Simulation summary

## cubic Cr1 F6 Pt1 Rb1 (space group F-43m)
r2SCAN meta-GGA results
formation enthalpy: -2.35 eV/atom